Computed values

Q: What does WC give for silver selenide [P-3m1] (remark: doubtful)?
A: The ⟨v_F⟩ is 3.592 10⁵ m/s.